RuSb in Pnma, (210) facet by r²SCAN → E_vac − E_F 4.75 eV